Simulation summary

The band of the torsion of OH bonded to Si (mixed with the bend of OH bonded to Si; the higher in wavenumber of 2 such; one mode per cell) at the reacting site after the step Hf-O-H* + SiH(NMe2)3 → Hf-O-SiH(NMe2)2* + HNMe2 (earlier: HfCl4 binds at O-H and loses Cl as HCl, then H2O replaces the grafted group's Cl with OH, releasing HCl (three times)) on SiO₂(101) (α-cristobalite, 4.9 single silanols/nm²) (in-plane cell area of 1.6 nm²) was studied in rev-vdW-DF2 (remark: such values missed their lab check in r2SCAN+rVV10; the product may have lower forms), where its ω_harm equals 904 1/cm.